Computed values

r2SCAN+rVV10//rev-vdW-DF2 gives the reaction Cu(CH3C(O)CHC(CH2)O)(acac)* → Cu(acac)* + CH3C(O)CHC(CH2)O* on Al/Cu-terminated θ-CuAl2(101) (acac: acetylacetonate) (remark: this method puts whole depositions too far uphill) a reaction energy (each species adsorbed separately) of -0.52 eV.

HISS predicts that nitrogen in an interstitial position next to a substitutional titanium impurity at the hafnium site in monoclinic hafnium oxide (M_tot = 1 μ_B at q = 0, M_tot = 0 μ_B at q = -1) (remark: one charge is never the lowest (negative U); the host also self-traps holes; such barriers missed their lab check, and real ones can be far lower) has a classical capture barrier from the configuration-coordinate curves (hole capture at charge -1) of 0.47 eV and a Marcus capture barrier (hole capture at charge -1) of 0.35 eV.

DD-r2SCAN gives a zinc substitutional next to a zinc substitutional in silicon (most stable configuration of each charge state) a lowest principal value of the elastic dipole (positive if it expands the crystal) (charge -1, Fermi level at the valence band top) of -4.4 eV, a middle principal value of the elastic dipole (positive if it expands the crystal) (charge -1, Fermi level at the valence band top) of 3.9 eV and a highest principal value of the elastic dipole (positive if it expands the crystal) (charge -1, Fermi level at the valence band top) of 10.6 eV.

PBEsol on r2SCAN geometries gives Sc migration by the vacancy mechanism in NiAl (space group Pm-3m) (on Ni's site, paired with a vacancy of Ni) (remark: not checked against measurements) a solute-vacancy binding energy (positive if they attract) of 0.20 eV.

PBEsol gives the band of the Mo-O stretch of O bonded to Mo and two W (mixed with the symmetric W-O stretch of O bonded to Mo and two W; one mode per cell) at the reacting site before the step MoO2Cl* → MoO2* + Cl* (earlier: MoO2Cl2 dissociates at its bond to Cl) on W(110) (clean) (cell area 1.1 nm²) (remark: other bonds also changed, which the equation doesn't show) a mean length of the stretching bonds of 1.950 Å.

r2SCAN+rVV10 predicts that one Al adatom on the Cu(110) surface biaxially compressed by 1.5% has a distance to the nearest Cu atom (at the easiest hop's saddle) of 2.31 Å, a height above the clean surface's outermost atom (at the easiest hop's saddle) of 1.16 Å, a Bader charge (at the easiest hop's saddle) of 1.11 e and a magnitude of its Hirshfeld spin moment (at the easiest hop's saddle) of 0.00 μB.

r2SCAN+rVV10 predicts that a Pca2_1 ZrO₂ (001) slab in vacuum (6 cation layers) (polar axis along c, 1×2 supercell, positive face with 2 added OH⁻ and negative face with 2 added H⁺, 1 substitutional Ta on Zr and 1 substitutional N on O per 53 Å² cell, dopants in the outermost cation plane on the positive side) (remark: not checked against measurements; includes a lasting rearrangement of the host; sensitive to the arrangement of H; the k-mesh can miss a band edge) has an ionisation energy (polarization's positive face) of 6.68 eV, an ionisation energy (polarization's negative face) of 5.89 eV, an electron affinity (polarization's positive face) of 3.02 eV, an electron affinity (polarization's negative face) of 2.23 eV and a calculated band gap (counting any surface states) of 3.66 eV.

RPBE gives θ-CuAl₂(001)/WC-type TaN(0001) coincidence interface with Al and Ta terminations respectively, Mn on an Al site (A = 1.08 nm² per solute, coincidence lattice of 3:15 surface meshes, azimuthal rotation 15°, TaN strained by 0.1% and -3.7%) (remark: not checked against measurements; an idealized interface, with no sites tried inside the TaN) a segregation energy from a substitutional site in bulk CuAl2 (negative if bound) (most stable site) of -0.38 eV.

RPBE//rev-vdW-DF2 gives HI adsorbed on ethylbenzene-precovered Mo(110) (1.7 PhEt/nm²) (1.75 nm² cell, PhEt: ethylbenzene) (remark: the same calculation in rev-vdW-DF2 missed its lab check on clean surfaces; the search may have missed a lower arrangement of the layer) an adsorption energy (negative if bound) of 0.00 eV.

HSE06 gives a substitutional osmium impurity at the titanium site in antiferrodistortive strontium titanate (charge +3, spin 1/2, about C1 symmetry, nucleus: O with 1 Os at 1.82 Å, 1 Ti at 2.21 Å and 2 Sr at 2.75 to 2.80 Å, 1.82 Å from the atom with the most spin) (remark: some of the distortion may be the host's own) an isotropic ¹⁷O hyperfine coupling a of 2.10 MHz, an axial ¹⁷O hyperfine coupling b (A∥ = a + 2b) of -2.23 MHz, a quadrupole coupling eQVzz/h of ¹⁷O of -1.38 MHz, a field-gradient asymmetry η of 0.16, a net spin on the atom (in its Voronoi cell) of -0.025 electrons and a net s spin on the atom (in its PAW sphere) of -0.001 electrons.

r2SCAN predicts that an O atom (bonded to 4 In; 2.41 Å from the defect) at interstitial H (charge -1; as H on metal; nearest metals Ga at 1.8 Å, In at 2.0 Å, In at 2.7 Å, Ga at 3.2 Å and In at 3.4 Å) in a-InGaO (In:Ga = 1:2) (remark: not checked against measurements; a learned potential made the glass; usually not the lowest form at this charge; without the cell's charged background, about 0.2 eV higher per unit of positive charge; with the core hole its sign may differ) has an initial-state O 1s binding-energy shift (relative to its element's mean in the defect-free film) of -0.36 eV and an initial-state O 1s binding-energy shift (relative to the same atom without the defect) of -0.29 eV.

r2SCAN predicts that P63mc GaN containing 1.2×10²¹ cm⁻³ of As_N substitutional defects (2.78% of N sites) (periodically doped with neutral impurities, r2SCAN cell parameters from before doping, excluding SOC) (remark: not checked against measurements) has a dopant scattering potential for electrons (rms matrix element times cell volume, between states 0.61 Å⁻¹ apart and 1.21 eV from the band edge) of 29 eV Å³.

HISS gives an O vacancy with added F near the interface of amorphous Al2O3 on amorphous SiO2 (1.2 Å into the amorphous Al2O3 from interface 2) (remark: one site in one model; a lower structure may be missing; not checked against measurements) a binding energy (positive if bound) relative to a free F atom (Fermi level at the VBM of amorphous Al2O3) of 1.95 eV and a binding energy (positive if bound) relative to a free F atom (Fermi level at mid-gap of amorphous Al2O3) of 5.20 eV.

HISS gives hydrogen in an interstitial position next to a substitutional oxygen impurity at the nitrogen site in aluminum nitride (M_tot = 0 μ_B at q = +2, M_tot = 1 μ_B at q = +1, metastable state at q = +2) (remark: one charge is never the lowest (negative U); the pair isn't bound at some charges; the carrier changes its orbital on the way; one vibration describes it poorly; such barriers missed their lab check, and real ones can be far lower) a classical capture barrier from the configuration-coordinate curves (hole capture at charge +1) of 0.01 eV.

HSE06 gives P on C's site next to interstitial H in 4H-SiC (space group P63mc) (on the quasi-cubic site of C, net spin 1 μB at charge +1 and 0 μB at charge 0, in a metastable form at charge +1) (remark: one charge is never the lowest (negative U); such values missed their lab check) an emission width at 0 K (electron capture at charge +1) of 0.60 eV.

optB86b-vdW on r2SCAN geometries predicts that vacancy-assisted manganese migration in titanium diboride (space group P6/mmm) (substitutional on the Ti site, paired with V_Ti) (remark: not checked against measurements; may not be converged with the cell's size) has a solute-vacancy binding energy (positive if they attract) of 0.30 eV.

r2SCAN+rVV10 predicts that a substitutional chromium impurity at the aluminum site in GaAlSb₂ (space group P4̄m2) (ordered phase of the alloy) has a unpaired electrons (charge 0) of 3, a unpaired electrons (charge -1) of 4, a unpaired electrons (charge -2) of 5, a local moment on the Cr atom (charge 0, in its PAW sphere) of 3.21 μB, a local moment on the Cr atom (charge -1, in its PAW sphere) of 3.39 μB and a local moment on the Cr atom (charge -2, in its PAW sphere) of 3.54 μB.

PBEsol on HSE06 geometries predicts that a substitutional oxygen impurity at the phosphorus site next to a substitutional nitrogen impurity at the phosphorus site in indium phosphide (charge 0, spin 1/2, about Cs symmetry, nucleus: In with 1 N at 2.23 Å and 3 P at 2.58 to 2.59 Å, 3.72 Å from the atom with the most spin) (remark: the isotropic part lacks core polarization) has an isotropic ¹¹⁵In hyperfine coupling a of 184 MHz and an axial ¹¹⁵In hyperfine coupling b (A∥ = a + 2b) of 7.21 MHz.

HSE06 gives oxygen in an interstitial position next to fluorine in an interstitial position in zinc blende SiGe (an ordered alloy, charge 0, spin 1/2, about Cs symmetry, nucleus: Si with 4 Ge at 2.39 to 2.43 Å and 1 F at 2.70 Å, 6.13 Å from the atom with the most spin, mean of 2 alike) (remark: this charge is never the stable one; sensitive to the k-mesh; the isotropic part lacks core polarization) an isotropic ²⁹Si hyperfine coupling a of -8.73 MHz and an axial ²⁹Si hyperfine coupling b (A∥ = a + 2b) of -2.85 MHz.

r2SCAN+rVV10//rev-vdW-DF2 gives Hf(NH₃)Cl₄* dissociation into HfCl₄* and NH₃* on the Hf/N-terminated HfN(100) surface (remark: this method puts whole depositions too far uphill) a reaction energy (each species adsorbed separately) of 0.12 eV.

HSE06 ΔSCF on r2SCAN+rVV10 geometries gives a Cl atom (in Cl5Si2; bonded to Si; one of 5 alike) of the adsorbed product of the step O-H* + Si2Cl6 → O-Si(SiCl3)Cl2* + HCl (SiCl3 = trichlorosilyl) on (2×1)-reconstructed Ge(100) surface with one Ge–OH and one Ge–H per dimer, all Ge–OH on the same side of the row (θ = 0.78 nm⁻²) (remark: not checked against measurements; the product may have lower forms) a core-level Cl 2p3/2 binding-energy shift (relative to Cl bonded to Si in gaseous Si2Cl6) of -1.14 eV.

HSE06 predicts that silicon on the nitrogen site next to silicon on the nitrogen site in beta-silicon nitride (charge +1, spin 1/2, on the N site with 3 Si at a mean 1.73 Å and the N site with 3 Si at a mean 1.73 Å, about C3 symmetry, nucleus: N with 3 Si at 1.71 to 1.73 Å, 5.42 Å from the atom with the most spin, mean of 3 alike) (remark: this charge is never the stable one) has an isotropic ¹⁴N hyperfine coupling a of 0.56 MHz, an axial ¹⁴N hyperfine coupling b (A∥ = a + 2b) of 0.15 MHz, a quadrupole coupling eQVzz/h of ¹⁴N of -2.26 MHz, a field-gradient asymmetry η of 0.28, a net spin on the atom (in its Voronoi cell) of 0.002 electrons and a net p spin on the atom (in its PAW sphere) of 0.002 electrons.

HSE06 (partly with r2SCAN force constants) + T-matrix and Boltzmann transport predicts that a substitutional tantalum impurity at the zinc site in indium gallium zinc oxide (space group R3m) (ordered approximant, net defect charge +3 e, 1×10²⁶ defects/m³, e-ph scattering omitted) (remark: the same calculation in r2SCAN missed its lab check on dopants that give free carriers; the defect's scattering is probably a little low; the real, disordered material conducts heat much less well) has a mean phonon-defect scattering rate (0.5 THz) of 0.076 ns⁻¹ and a mean phonon-defect scattering rate (1 THz) of 1.8 ns⁻¹.

r2SCAN+rVV10 gives the clean MgO(100) surface with an adsorbed Zn_4 cluster (lowest-energy non-flat-lying structure) a shortest Zn-Zn distance within the cluster of 2.53 Å, a shortest distance to a surface O atom of 2.06 Å, a net Bader charge on the cluster of -0.11 e, a net Hirshfeld spin moment on the cluster of 0.0 μB and an adhesion energy against the free cluster frozen in this shape (positive if bound) of 1.03 eV.